At the HISS level, triclinic C₁₂H₁₆Cl₄N₂O₆Pt (P-1) (at 2 GPa) shows a m_e* of 1.71 mₑ.

At the SCAN level, rhombohedral MgLa₂SnO₆ (R-3) shows a m_e* of 0.82 mₑ.

At the PBEsol level, orthorhombic Na₂SiS₃ (Cmc2₁) (remark: doubtful) shows a m_e* of 0.77 mₑ.

According to TM, tetragonal Al₂SSe₂ (I4₁md) (at 1 GPa) has a m_e* of 0.39 mₑ.

According to SCAN, orthorhombic Sn₂MgO₃ (Pmn2₁) has a m_e* of 0.41 mₑ.

At the BEEF-vdW level, monoclinic C₂As₂F₁₂N₂Te₄ (P2₁/c) (at 2 GPa) (remark: doubtful) shows a m_e* of 2.14 mₑ.

According to r2SCAN, SrO2 (I4/mmm) has a m_e* of 0.59 mₑ.

According to LAK, rhombohedral AlIn₃Ge₄O₁₄ (R-3m) has a m_e* of 0.26 mₑ.

According to PBEsol, K2Ti4O9 (C2/m) (+2.4% uniaxial strain along [010]) has a m_e* of 2.78 mₑ.

According to LDA, monoclinic ScOI (C2/m) (remark: doubtful) has a m_e* of 1.58 mₑ.

At the EV93 level, hexagonal Xe (P6₃/mmc) shows a m_e* of 0.47 mₑ.

According to r2SCAN+rVV10, monoclinic C₈H₁₈N₂O₄ (C2/m) has a m_e* of 2.03 mₑ.

According to rVV10, monoclinic C₂N₄O₄S₃ (C2/c) (at 1.5 GPa) has a m_e* of 2.60 mₑ.

According to r2SCAN+D3(BJ), ε-TeI₄ (+2.25% uniaxial strain along [001]) has a m_e* of 1.14 mₑ.

At the PBEsol level, tetragonal AuInS₂ (P4₂/m) (remark: doubtful: it relaxed to a cell whose proportions differ from the given one's by over 8%) shows a m_e* of 0.90 mₑ.

At the optB86b-vdW level, cubic MgZrRhIn (F-43m) shows a m_e* of 0.72 mₑ.

At the r2SCAN level, orthorhombic Cd₃HgSeS₃ (Ima2) shows a m_e* of 0.09 mₑ.

According to r2SCAN, rhombohedral Na₂LiAg₃C₆ (R32) has a m_e* of 0.41 mₑ.

At the HLE16 level, Ca3V2O8 (C2/m) (-0.75% uniaxial strain along [010]) (remark: doubtful) shows a m_e* of 3.27 mₑ.

According to PBEsol, monoclinic BaSrZr₃O₈ (Cm) has a m_e* of 1.53 mₑ.

According to MGGAC, orthorhombic YSeCl (Pmmn) has a m_e* of 2.18 mₑ.

At the PBEsol level, perovskite TlMnF₃ (-1% uniaxial strain along [001]) (remark: doubtful) shows a m_e* of 0.47 mₑ.

At the GLLB-SC level, orthorhombic SeO₂Cl₂ (Fdd2) (at 8 GPa) shows a m_e* of 0.65 mₑ.

According to SCAN, tetragonal CaTiO₃ (-1.5% uniaxial strain along [001]) (remark: doubtful) has a m_e* of 0.80 mₑ.

According to LDA, hexagonal WO3 (P6/mmm) (+2% biaxial strain in the (11-20) plane) has a m_e* of 0.23 mₑ. In the lab, unstrained WO3 (P21/c) shows an electron mass of 0.9 m_e (298 K, approximate value).

At the r2SCAN level, NaLaTi2O6 (P4/mmm) (+2% biaxial strain in the (100) plane, other dimensions held) (remark: doubtful) shows a m_e* of 0.69 mₑ.

At the MGGAC level, monoclinic Sr₂BiSbO₄BrCl (Pm) (at 2 GPa) shows a m_e* of 0.91 mₑ.

According to optB88-vdW, ZnGaAlS4 (I-4) (at 1 GPa) has a m_e* of 0.27 mₑ.

According to PBEsol, hexagonal RbHgNO₃Cl₂ (P6₃/mmc) (on the lattice of CsHgNO3Cl2) has a m_e* of 1.01 mₑ.

At the TM level, trigonal LaYSn₂Sb₂O₁₂ (P31m) shows a m_e* of 0.48 mₑ.

At the PBEsol+D3 level, zinc-blende MgSe (F-43m) (+2.25% shear strain between [001] and [110]) shows a m_e* of 0.19 mₑ.

At the mBJ level, hexagonal TiSiC₂ (P6₃mc) (+1.5% uniaxial strain along [11-20]) shows a m_e* of 0.82 mₑ.